{"compound": "CdCl₂", "space_group": "R3̄m", "system": "2D slab, 2L", "method": "r2SCAN+D4", "remark": "doubtful", "hole effective mass (harmonic mean over directions) [m₀]": 1.171}
{"compound": "Cd2Zn5O7", "space_group": "R3m", "system": "neutral O vacancy (site 6 of 7), 42-atom cell, from the pure elements", "method": "r2SCAN meta-GGA", "remark": "doubtful: it includes the strain energy of another functional's geometry", "E_form [eV]": 3.8}
{"compound": "YVRu2", "space_group": "P4/mmm", "method": "SevenNet-0 (machine-learned potential)", "V/N [Å³/atom]": 17}
{"compound": "CdHgSSe", "space_group": "R3m", "system": "(11-20) surface, 8.6 Å film", "method": "HSE06+D3(BJ)", "computed smallest direct gap [eV]": 1.886}
{"compound": "Mo₃Ru₃Co", "space_group": "R3m", "method": "DFT (PBEsol)", "N(E) within ~0.2 eV of E_F [states/eV per atom]": 1.153, "spin polarization near E_F [%]": -11.74, "highest spin magnetic moment among all atomic sites [μB]": 0.796}
{"compound": "(110) ordered CdS₀.₅Se₀.₅ surface", "space_group": "P4/mmm", "system": "slab thickness = 8.3 Å", "method": "DFT-LDA", "remark": "doubtful: it includes the strain energy of another functional's geometry", "surface energy [J/m²]": 0.5}
{"compound": "(100) ScZr₃Si₄ surface", "space_group": "Imm2", "system": "slab thickness = 7.6 Å", "method": "DFT (PBE)", "surface energy [J/m²]": 2.2}
{"compound": "Li₂La₂Si₂Ge", "space_group": "Cmc2₁", "method": "HSE06 hybrid DFT", "remark": "doubtful: it includes the strain energy of another functional's geometry", "enthalpy of mixing ΔH_mix from the Cmcm end members Li₂La₂Ge₃ and Li₂La₂Si₃ [meV atom⁻¹]": 17.98}
{"compound": "HfTa₃O₈", "space_group": "C2/m", "method": "optB88-vdW", "V/N [Å³/atom]": 12}
{"compound": "ferroelectric LiTaO3", "space_group": "R3c", "system": "(11-20) surface, 7.8 Å film", "method": "r2SCAN meta-GGA", "remark": "doubtful: it includes the strain energy of another functional's geometry", "surface energy [J/m²]": 1.5}
{"compound": "(0001) MnZn₃ surface", "space_group": "P6₃/mmc", "system": "slab thickness = 6.5 Å", "method": "DFT (PBE)", "net magnetization [Bohr magnetons per atom]": 1.0}
{"compound": "PdTa₂S₃Se₃", "system": "2D slab", "method": "MACE-MPA-0 (machine-learned potential)", "formation enthalpy [eV/atom]": -0.8}
{"compound": "(010) ordered Ta₀.₅Nb₀.₅N surface", "space_group": "Imm2", "system": "slab thickness = 5.7 Å", "method": "DFT-LDA", "average nearest-neighbor distance ⟨d_NN⟩ [angstrom]": 2.052, "film thickness (nucleus to nucleus) [angstrom]": 4.124, "minimum interatomic distance [angstrom]": 1.971}
{"compound": "BN", "space_group": "P3m1", "system": "Be substituting for B (site 1 of 2), under +1% of biaxial strain in the (0001) plane, 5.56% Be", "method": "rev-vdW-DF2", "remark": "doubtful", "total spin magnetic moment of the cell [μB]": 0.366, "highest spin magnetic moment among all atomic sites [μB]": 0.028}
{"compound": "ordered Si₀.₆₂₅Ge₀.₃₇₅", "space_group": "Cm", "method": "r2SCAN meta-GGA", "mean interatomic distance between silicon and its 4 nearest neighbouring atoms [angstrom]": 2.381, "mean interatomic distance between germanium and its 4 nearest neighbouring atoms [angstrom]": 2.410}
{"compound": "(112̄0) PbHCl surface", "space_group": "P6₃/mmc", "system": "slab thickness = 5.9 Å", "method": "r2SCAN meta-GGA", "electron affinity (EA) [eV]": 3.3}
{"compound": "(0001) MnCo₂ surface", "space_group": "P3̄m1", "system": "slab thickness = 17.8 Å", "method": "r2SCAN meta-GGA", "remark": "doubtful", "vacuum work function [eV]": 4.8}
{"compound": "(110) zinc-blende Si₀.₅Sn₀.₅ surface", "system": "4.3 Å film with H-terminated surfaces", "method": "DFT (PBE)", "film thickness t between the outermost non-hydrogen atom centers [angstrom]": 2.096, "shortest distance between non-H atoms [angstrom]": 2.596}
{"compound": "(110) In surface", "space_group": "Im3̄m", "system": "slab thickness = 5.4 Å", "method": "DFT-LDA", "remark": "doubtful", "N(E) within ~0.2 eV of E_F [states/eV per atom]": 0.632}
{"compound": "(010) double perovskite LiLa₂TaO₆ surface", "system": "slab thickness = 8.6 Å", "method": "HSE06@PBE", "electron affinity (EA) [eV]": 1.6}
{"compound": "(110) NbP surface", "space_group": "I4₁md", "system": "slab thickness = 8.2 Å", "method": "DFT (PBE)", "remark": "doubtful: it includes the strain energy of another functional's geometry", "surface energy [J/m²]": 2.2}
{"compound": "TaNb2Al9", "space_group": "Immm", "system": "(001) surface, 5.7 Å film", "method": "DFT (PBEsol)", "N(E) within ~0.2 eV of E_F [states/eV per atom]": 0.692}
{"compound": "Ga₁₃Ge₂", "space_group": "R3̄m", "system": "Cl_Ga (next to 2 Ge), 1 out of 26", "method": "DFT (PBEsol)", "remark": "doubtful: it includes the strain energy of another functional's geometry", "ΔE_sub [eV]": -1.2}
{"compound": "(100) rutile-type WO₂ surface", "system": "slab thickness = 7.5 Å", "method": "WC", "N(E) within ~0.2 eV of E_F [states/eV per atom]": 0.356}
{"compound": "TaMoSe₄", "space_group": "P6̄m2", "system": "ε_biaxial = -0.75%, strain plane (0001)", "method": "optB88-vdW", "N(E) within ~0.4 eV of E_F [states/eV per atom]": 0.371}
{"compound": "ordered W₀.₅Mo₀.₅O₃", "space_group": "Imma", "method": "DFT-LDA", "formation enthalpy [eV/atom]": -2.4}
{"compound": "SnZnSe₂", "space_group": "R3m", "system": "2D slab, layer number N = 1", "method": "PBE0@PBE", "computed smallest direct gap [eV]": 2.932}
{"compound": "ordered Mg₁.₅Zn₀.₅Sn₀.₅Si₀.₅O₄", "space_group": "R3m", "method": "DFT (PBEsol)", "average high-frequency dielectric constant": 3.748, "orientationally averaged refractive index in the long-wavelength limit": 1.936, "n_e − n_o": -0.035}
{"compound": "ordered In₀.₄Ga₀.₂Al₀.₄As", "space_group": "R3m", "method": "MACE-MPA-0 (machine-learned potential)", "formation enthalpy [eV/atom]": -0.3}
{"compound": "(001) K2NiF4-type Sr₂TiO₄ surface", "system": "slab thickness = 6.3 Å", "method": "WC", "remark": "doubtful: it includes the strain energy of another functional's geometry", "surface energy [J/m²]": 0.8}
{"compound": "NaBiS2", "space_group": "R-3m", "system": "(11-20) surface, 4.1 Å film", "method": "r2SCAN meta-GGA", "electron affinity (EA) [eV]": 2.4}
{"compound": "Nb₂SeS₃Br₄", "space_group": "Cm", "method": "rev-vdW-DF2", "remark": "doubtful: it includes the strain energy of another functional's geometry", "enthalpy of mixing ΔH_mix from the C2/m end members NbSe₂Br₂ and NbS₂Br₂ [meV atom⁻¹]": 5.15}